compound; space group; case; functional; remark; result; measured
hexagonal Y2Ca2CAs2; P-6m2; Ca_Y× (3-fold site), 28-atom supercell, elemental reference states; PET-MAD-S 1.6 (machine-learned potential); -; defect formation enthalpy ΔHf 1.28 eV; -
cubic SnMg4SiO8; F-43m; -; rigid-ion Morse (force field); -; V/N 10.8 A^3/atom; -
Cd2SSe; P3m1; neutral S vacancy (site 3 of 3), 36-atom cell; DFT-r2SCAN; -; "calculated largest Eg near the Fermi energy 1.343 eV; calculated gap between the highest occupied and lowest unoccupied levels 1.343 eV"; -
AuAg3; P63/mmc; -; DFT-PBEsol; doubtful; near-Fermi-level density of states (DOS, window half-width ≈ 0.4 eV) 0.234 states/eV per atom; -
cubic SnF2 (tin fluoride); Fm-3m; (111) slab, d_slab = 6.7 Å; HSE06@PBE; -; VBM depth below vacuum 6.26 eV; -
(110)-oriented zinc-blende SiGe surface; F-43m; film thickness: 21.8 Å, termination: H; optB86b-vdW; -; VBM depth below vacuum 4.58 eV; -
tetragonal LaI2 (lanthanum iodide); I4/mmm; ultrathin sheet, 1L; PBEsol+D3(BJ); -; work function Φ 3.90 eV; -
trigonal Ba2SrSi6 (barium strontium silicide); P-3m1; (11-20) slab, d_slab = 8.0 Å; DFT-PBEsol; -; "mean distance to the closest neighbouring atom 2.711 Å; slab thickness between the outermost nuclei 6.674 Å; shortest interatomic distance 2.347 Å"; -
trigonal Mg2CdZnO4 (magnesium cadmium zinc oxide); P3m1; (11-20) slab, d_slab = 8.4 Å; PBEsol+D3; doubtful: it includes the strain energy of another functional's geometry; surface energy 1.41 J m-2; -
KBiS2; R-3m; -; PET-MAD-S 1.6+D3(BJ) (machine-learned potential); -; heat of formation -1.04 eV/atom; -
orthorhombic Pd3B (palladium boride); Pnma; -; DFT (LDA); -; near-Fermi-level density of states (DOS, window half-width ≈ 0.4 eV) 0.398 states/eV per atom; -
HfWO4 (hafnium tungsten oxide); -; (010) slab, approximately 10 Å in thickness, {110}-oriented with respect to the parent tetragonal axes; DFT-PBEsol; -; near-Fermi-level density of states (DOS, window half-width ≈ 0.2 eV) 0.661 states/eV per atom; -
orthorhombic Li2SiO3; Cmc21; -; r2SCAN+D4; -; calculated energy gap 6.11 eV; -
MgAg2; Immm; (001) surface, 17.7 Å film; DFT-PBE; doubtful: it includes the strain energy of another functional's geometry; surface energy 0.95 J m-2; -
(100)-oriented orthorhombic Pt2GeSi surface; Pmn21; d_slab = 5.4 Å; DFT (LDA); -; surface energy 1.65 J m-2; -
orthorhombic WTiO4 (tungsten titanium oxide); Pnc2; -; DFT-PBEsol; -; "unit-cell parameter a 4.937 Å; unit-cell parameter b 4.611 Å; lattice parameter c 5.619 Å"; -
PtCoO2; R-3m; N substituting for O, 7.14% N; RPBE; doubtful; near-Fermi-level density of states (DOS, window half-width ≈ 0.4 eV) 0.316 states/eV per atom; -
(10-10)-oriented wurtzite HgTe surface; -; d_slab = 8.0 Å; DFT-PBEsol; -; surface energy 0.15 J m-2; -
trigonal TiMoAl10 intermetallic; P312; Ge_Al (site 4 of 5), 1 in every 30 substituted; DFT-PBEsol; doubtful; near-Fermi-level density of states (DOS, window half-width ≈ 0.4 eV) 0.434 states/eV per atom; -
MoAs2; C2/m; (100) surface, 3.9 Å film; DFT (LDA); -; work function Φ 4.66 eV; -
monoclinic Ca2Ti2MnO8 (calcium titanium manganese oxide); C2/m; (110) slab, d_slab = 15.6 Å; DFT-r2SCAN; -; net spin moment 0.23 Bohr magnetons per atom; -
monoclinic Hg2Cs4Te3S; Pm; -; DFT-PBEsol; -; V/N 44.0 A^3/atom; -
tetragonal Ti3MoCo8 intermetallic; P-4m2; -; DFT-PBE; -; "near-Fermi-level density of states (DOS, window half-width ≈ 0.4 eV) 1.516 states/eV per atom; spin polarization around the Fermi energy -9.27 %; max. atomic spin moment ms 0.392 μ_B"; -
monoclinic Hf2Ta3 intermetallic; C2/m; -; rev-vdW-DF2; -; near-Fermi-level density of states (DOS, window half-width ≈ 0.2 eV) 1.374 states/eV per atom; -
V3Al; Pm-3n; Zn substituting for Al, 1 in 8; DFT-PBEsol; -; max. atomic spin moment ms 0.001 μ_B; -
monoclinic PbWO4 (lead tungsten oxide); C2/c; V_W×, 24-site supercell; DFT (LDA); -; "average outward displacement of the defect's nearest neighbors 0.878 Å; maximum change in position of a host atom 1.063 Å"; -
(001)-oriented B20 CoSi surface; P213; d_slab = 6.6 Å; DFT-PBEsol; -; work function Φ 4.65 eV; CoSi (P213): work function 4.87 eV (polycrystal)
WC-type MoN; -; -; PW91; -; "near-Fermi-level density of states (DOS, window half-width ≈ 0.2 eV) 0.561 states/eV per atom; mean magnitude of the group velocity on the Fermi surface 6.115 10⁵ m/s"; -
trigonal NbSiC2; P3m1; -; DFT-PBE; -; near-Fermi-level density of states (DOS, window half-width ≈ 0.4 eV) 0.227 states/eV per atom; -
trigonal Ga2AlAs3 (gallium aluminum arsenide); P3m1; (11-20) slab, d_slab = 10.2 Å; DFT-r2SCAN; -; electron affinity χ 4.22 eV; -
trigonal ZrTi2N3 (zirconium titanium nitride); P-3m1; V_Zr×, 24-atom supercell, elemental reference states; DFT-PBE; -; defect formation enthalpy ΔHf 2.64 eV; -
monoclinic SnGeSe2; P21/m; ultrathin sheet, 2 layers thick; HSE06@PBE; -; calculated energy gap 1.10 eV; -